First-principles data

ωB97X-D3(BJ) run on the gas-phase oxidative addition Ir(MeCp) + H2S → IrH(MeCp)(SH) finished: S-H distance (broken bond, in the product) = 2.65 Å, S-H Mayer bond order (broken bond, in the product) = 0.00, Ir-S distance (new bond in the product) = 2.22 Å, Ir-S Mayer bond order (new bond in the product) = 1.24, Ir-H distance (new bond in the product) = 1.60 Å, Ir-H Mayer bond order (new bond in the product) = 0.93